β-Si₃N₄, Zn interstitial (Znᵢ) by DD-RSH-CAM → distance from the Zn atom to its nearest neighbour, N (charge +2) 2.21 Å, distance from the Zn atom to its nearest neighbour, N (charge +1) 2.42 Å, distance from the Zn atom to its nearest neighbour, N (charge 0) 2.61 Å, distance from the Zn atom to its nearest neighbour, N (charge -2) 2.56 Å, distance from the Zn atom to its nearest neighbour, Si (charge -3) 2.56 Å